Task: estimate the HSE12s result for monoclinic Li₅RhO₄ in C2/m.
Answer: computed band gap 2.29 eV

Q: What does r2SCAN+D3(BJ) give for triclinic C₁₂H₁₂N₂Te₂ in P1̄?
A: The computed band gap is 1.56 eV.